Computed values

Within BLYP, a (001) film of Mg2ZnO3 (about 13 Å thick ({100} on the underlying cubic axes), with Cu for the outermost Zn) is found to have a density of states within about 0.2 eV of the Fermi level of 0.376 states/eV per atom.

Within DFT-LDA, GeTi₂ [I4/mmm, #139] is found to have a density of states within about 0.2 eV of the Fermi level of 0.972 states/eV per atom.

the Ni₂SbSc(101̄0) surface [P6₃/mmc, #194] (slab thickness = 10.9 Å) was studied in r2SCAN+rVV10, where its density of states within about 0.2 eV of the Fermi level equals 0.628 states/eV per atom.

Within HSE06 hybrid DFT, the Fe₂MnNi₃(101) surface [P4/nmm, #129] (slab thickness = 9.9 Å) is found to have a density of states within about 0.2 eV of the Fermi level of 0.329 states/eV per atom, a spin polarisation near the Fermi level of -17.08 % and a largest spin moment on one atom of 4.166 μB.

The (001) surface of MgIrO4 [P21/c] (10.0 Å film) was studied in SG4, where its density of states within about 0.2 eV of the Fermi level equals 0.722 states/eV per atom.

the GaMg₂(101̄0) surface [P6̄2m, #189] (slab thickness = 13.4 Å) was studied in DFT (PBEsol), where its density of states within about 0.2 eV of the Fermi level equals 0.343 states/eV per atom.

Al₅Ni₃Ru₂ [Cmmm, #65] was studied in HSE06 hybrid DFT, where its density of states within about 0.2 eV of the Fermi level equals 0.320 states/eV per atom.

FeSc₅Zn₄ [P4/mmm, #123] was studied in r2SCAN meta-GGA, where its density of states within about 0.2 eV of the Fermi level equals 0.678 states/eV per atom, its shear modulus (Hill average) equals 51.79 GPa, its Young's modulus (Hill average) equals 130.2 GPa, its elastic constant C11 equals 141.7 GPa, its elastic constant C12 equals 60.23 GPa and its elastic constant C13 equals 69.30 GPa.

Within optB88-vdW, the Ca₃CuRh(001) surface [Pmmn, #59] (slab thickness = 19.4 Å) (remark: doubtful) is found to have a density of states within about 0.2 eV of the Fermi level of 0.485 states/eV per atom.

the ordered In₀.₅Al₀.₅Sb(010) surface [Cm, #8] (slab thickness = 8.4 Å) was studied in DFT (PBEsol) (remark: doubtful), where its density of states within about 0.2 eV of the Fermi level equals 0.360 states/eV per atom.

A 2D sheet of NbSe₈Zr₃ [R3̄m, #166] (1L) was studied in rev-vdW-DF2, where its density of states within about 0.2 eV of the Fermi level equals 0.382 states/eV per atom.

Within r2SCAN meta-GGA, Co₂Hf₂Zn [Immm, #71] is found to have a density of states within about 0.2 eV of the Fermi level of 0.811 states/eV per atom.

Within DFT (PBEsol), the CuMg₃Sc₄(110) surface [P4/mmm, #123] (slab thickness = 4.6 Å) is found to have a density of states within about 0.2 eV of the Fermi level of 1.087 states/eV per atom.

the AgAl₃NiPt(112̄0) surface [P3m1, #156] (slab thickness = 4.3 Å) was studied in r2SCAN meta-GGA (remark: doubtful), where its density of states within about 0.2 eV of the Fermi level equals 0.663 states/eV per atom.

the AsMoNi(101̄0) surface [P6̄2m, #189] (slab thickness = 10.3 Å) was studied in HSE06 hybrid DFT, where its density of states within about 0.2 eV of the Fermi level equals 0.493 states/eV per atom.

the F₆NaRe(001) surface [Fm3̄m, #225] (slab thickness = 8.4 Å) was studied in DFT (PBEsol), where its density of states within about 0.2 eV of the Fermi level equals 0.949 states/eV per atom, its spin polarisation near the Fermi level equals 100 % and its largest spin moment on one atom equals 1.036 μB.